* KLaTi2O6 (potassium lanthanum titanium oxide) (Fm-3m, cubic): GGA-PBE energy relative to the Amm2 order 56.87 meV/atom
* In2Ga2P3Sb (Cmm2, orthorhombic), ordered, space group Imm2: r²SCAN (remark: doubtful: it includes the strain energy of another functional's geometry) energy relative to the Amm2 order -3.420 meV/atom
* Nb2CN (Cmmm, orthorhombic), ordered, space group Cmmm: r²SCAN (remark: doubtful: it includes the strain energy of another functional's geometry) energy relative to the Amm2 order -9.423 meV/atom
* BAl3As4 (P-43m, cubic): GGA-PBE (remark: doubtful: it includes the strain energy of another functional's geometry) energy relative to the Amm2 order -23.67 meV/atom